Calculations on an N atom (in a molecule with no bond to the surface; bonded to C and W; one of 2 alike) of intact adsorbed W(NtBu)2(NMe2)2 on hydroxyl-terminated α-Al2O3(0001) at a bridging OH coverage of 15.3 nm⁻² (0.73 nm⁻² coverage) with HSE06 ΔSCF on r2SCAN+rVV10 geometries (remark: not checked against measurements) yield a core-level N 1s binding-energy shift (relative to N bonded to C and W in gaseous W(NtBu)2(NMe2)2) of -0.61 eV.